A H–O defect pair (H<sub>i</sub>–O<sub>i</sub>) in hexagonal La<sub>2</sub>O<sub>3</sub> (charge 0, spin 1/2, about Cs symmetry, nucleus: La with 7 O at 2.30 to 3.00 Å and 1 H at 2.70 Å, 2.54 Å from the atom with the most spin, mean of 2 alike) was studied in DD-PBE0 on HSE06 geometries (remark: this charge is never the stable one; the isotropic part lacks core polarization), where its A<sub>iso</sub>(¹³⁹La) equals -23.8 MHz and its axial component T of the ¹³⁹La A-tensor (A∥ = a<sub>iso</sub> + 2T) equals -0.83 MHz.